{"formula": "parallel GaS homobilayer undergoing a sliding-induced stacking transition from AbbA BccB to AbbA CaaC", "case": "under a normal load of 8 GPa, stacking sequence read from the bottom, uppercase = anion", "xc": "r2SCAN+rVV10", "remark": "not checked against measurements; the shear stress is rough", "theoretical shear strength for interlayer slip [MPa]": 1520}
{"formula": "parallel bilayer of CdI2-type ZnBr2 on GaSe sliding from AbbA BcA to AbbA CaB stacking", "case": "stacking listed bottom to top, anions in uppercase, layers strained to a common in-plane lattice constant", "xc": "r2SCAN+rVV10", "remark": "not checked against measurements; rough, as the fitted sliding curve is poor; the shear stress is rough", "peak interlayer shear stress (out of AbbA BcA stacking) [MPa]": 236}
{"formula": "antiparallel bilayer SnS₂ sliding from AbC AcB to AbC BaC stacking", "case": "strain: +2% biaxial, stacking order: bottom → top, anions: uppercase", "xc": "optB86b-vdW", "remark": "not checked against measurements", "theoretical shear strength for interlayer slip [MPa]": 424}
{"formula": "bilayer of α-In2Se3-type Ga2S3 (fourfold side down) on α-In2Se3-type Ga2S3 (fourfold side up) sliding from AcBbA BaAcB to AcBbA CbBaC stacking", "case": "atomic planes listed from the bottom, A/B/C for anions and a/b/c for cations", "xc": "optB86b-vdW", "remark": "not checked against measurements", "peak interlayer shear stress (out of AcBbA CbBaC stacking) [MPa]": 335}
{"formula": "antiparallel bilayer HfS₂ sliding from AbC AcB to AbC BaC stacking", "case": "under a normal load of 8 GPa, stacking sequence read from the bottom, uppercase = anion", "xc": "rev-vdW-DF2", "remark": "not checked against measurements", "theoretical shear strength for interlayer slip [MPa]": 1150}
{"formula": "antiparallel bilayer of WS2 sliding from AbA BaB to AbA CbC stacking", "case": "atomic planes listed from the bottom, A/B/C for anions and a/b/c for cations", "xc": "rev-vdW-DF2", "remark": "not checked against measurements", "peak interlayer shear stress on sliding from AbA BaB stacking [MPa]": 605}
{"formula": "SnSSe/SnS₂ van der Waals bilayer sliding from AbC AcB to AbC BaC stacking, upper SnSSe layer with Se facing SnS₂, S facing vacuum and Sn in between", "case": "stacking listed bottom to top, anions in uppercase, layers strained to a common in-plane lattice constant", "xc": "LDA", "remark": "not checked against measurements", "max. interlayer shear stress τ_max leaving AbC AcB stacking order [MPa]": 545}